Computed values

| compound | symmetry | method | result |
|---|---|---|---|
| Ba₃Pd₈In | R3m, No. 160 | r2SCAN | ε″ (interband, 3 eV) 11; ε″ (interband, 5 eV) 7.1 |
| IrPtZn₂ | P4/mmm, No. 123 | r2SCAN | ε″ (interband, 3 eV) 13; ε″ (interband, 5 eV) 5.4 |
| Pd14InGa | P4/mmm | r2SCAN | ε″ (interband, 3 eV) 10; ε″ (interband, 5 eV) 5.6 |
| BaAuIn2Si | I4mm | r2SCAN | ε″ (interband, 0.5 eV) 47; ε″ (interband, 0.75 eV) 16; ε″ (interband, 1 eV) 8.7; ε″ (interband, 1.25 eV) 14; ε″ (interband, 1.5 eV) 20; ε″ (interband, 2 eV) 27 |
| YMg₃Pt | P2₁/m, No. 11 | r2SCAN | ε″ (interband, 3 eV) 8.2; ε″ (interband, 5 eV) 4.4 |
| LaRhTl | P-62m, No. 189 | r2SCAN | ε″ (interband, 3 eV) 11; ε″ (interband, 5 eV) 7.3 |
| Rh₆In₂Sn₃B₂ | P-62m, No. 189 | r2SCAN | ε″ (interband, 3 eV) 13; ε″ (interband, 5 eV) 9.9 |
| YTaGa | P4/nmm, No. 129 | r2SCAN | ε″ (interband, 3 eV) 13; ε″ (interband, 5 eV) 7.0 |
| Ti₄Mn₃Ga | Pmmm, No. 47 | r2SCAN | ε″ (interband, 0.5 eV) 78; ε″ (interband, 0.75 eV) 48; ε″ (interband, 1 eV) 34; ε″ (interband, 1.25 eV) 30; ε″ (interband, 1.5 eV) 22; ε″ (interband, 2 eV) 15 |
| Mg4InSn3 | Pmmm | r2SCAN | ε″ (interband, 3 eV) 15; ε″ (interband, 5 eV) 2.0 |
| Ra₃Al₂Ge₂ | Immm, No. 71 | r2SCAN | ε″ (interband, 0.5 eV) 5.0; ε″ (interband, 0.75 eV) 6.8; ε″ (interband, 1 eV) 13; ε″ (interband, 1.25 eV) 12; ε″ (interband, 1.5 eV) 13; ε″ (interband, 2 eV) 15 |
| Ta₃Mn₂Fe | P4/mmm, No. 123 | r2SCAN | ε″ (interband, 0.5 eV) 28; ε″ (interband, 0.75 eV) 16; ε″ (interband, 1 eV) 18; ε″ (interband, 1.25 eV) 24; ε″ (interband, 1.5 eV) 29; ε″ (interband, 2 eV) 31 |
| Hf₄InC₂Te | P-6m2, No. 187 | r2SCAN | ε″ (interband, 3 eV) 9.8; ε″ (interband, 5 eV) 10 |
| MgPd8Cu2 | C2/m | r2SCAN | ε″ (interband, 0.5 eV) 81; ε″ (interband, 0.75 eV) 63; ε″ (interband, 1 eV) 50; ε″ (interband, 1.25 eV) 40; ε″ (interband, 1.5 eV) 29; ε″ (interband, 2 eV) 19 |
| Ti₂NbAlB₈ | P6/mmm, No. 191 | r2SCAN | ε″ (interband, 0.5 eV) 51; ε″ (interband, 0.75 eV) 44; ε″ (interband, 1 eV) 38; ε″ (interband, 1.25 eV) 31; ε″ (interband, 1.5 eV) 28; ε″ (interband, 2 eV) 25 |
| Ba2AuIn7 | P4mm | r2SCAN | ε″ (interband, 3 eV) 14; ε″ (interband, 5 eV) 4.2 |